Compound  Case  Method  Remark  Shortest bond length Si-Ni [Å]  Longest bond length Si-Ni [Å]  Bond length Si-Si [Å]  Bond length Si-O (to the adsorbate) [Å]
bare NiSi(010), in the setting Pnma, whose b is the shortest axis  surface Si atom (bonded to 4 Ni and Si, and to O of the adsorbate; level with the adsorbate-free surface's top heavy atom) beside intact adsorbed Si(OEt)4, coverage 0.44 per nm²  r²SCAN+rVV10  the thin slab distorts; the surface is metastable, as it has a lower form  2.26  2.37  2.46  1.95